DFT results

formula, symmetry, system, functional, calculated E_gap at the surface [eV]
C6H12CaMnO12, C2/c, "(10-1) surface, ending in H (out of 3 H) over 2 H (out of 3 H) and C", r2SCAN+U+rVV10, 3.25